DFT results

Formula & Case & Theory & Remark & Isotropic hyperfine parameter a for ²⁷Al [MHz] & ²⁷Al dipolar hyperfine coupling b (A$_{∥}$ = a$_{iso}$ + 2b) [MHz] \\
\hline
α-Al$_{2}$O$_{3}$ & $\mathrm{Rh_{Al}}$, charge +2, spin 1, about C1 symmetry, nucleus: Al with 6 O at 1.81 to 2.03 Å, 2.88 Å from the atom with the most spin & HSE06 & the isotropic part lacks core polarization & 4.47 & 1.11 \\